Simulation summary

Formula  Case  Theory  Remark  Minimum Ru-Ru interatomic distance in the cluster [Å]  Nearest-neighbor distance to a surface Te atom [Å]  sum of the Bader charges of the cluster atoms [e]  sum of the Hirshfeld spin moments of the cluster atoms [Bohr magnetons]  Adhesion energy of the cluster to the support, without cluster relaxation energy (positive = attractive) [eV]
5-atom ruthenium nucleus on the surface of monolayer MoTe₂  lowest flat-lying form  r2SCAN+rVV10  the flat form isn't level  2.30  2.43  -0.32  2.0  6.52